## a regular Si-Si bond near the interface of Si4O5N2 on Si(001), 0.1 Å into the amorphous Si4O5N2 from interface 2, total charge 0, reaction: among the atoms of Si-Si + H2O, a step that breaks Si-Si and O-H and forms Si-H, Si-O and Si-H
RPBE results
remark: one path at one site in one model; not checked against measurements
energy change of the reaction (products minus reactants): 1.30 eV

## bare W(110), HfCl4 adsorbed on a full inhibitor layer of 1,2,4-triazole (bound by triazole → C2H3N3*; 2.7 per nm²), 1.48 nm² cell, gas at 10 Pa
transition-state theory on optB88-vdW//r2SCAN+rVV10 results
remark: not checked against measurements; with estimated vibrations
lg θ_eq for molecular adsorption at 250 °C, with no reactions considered: 0.0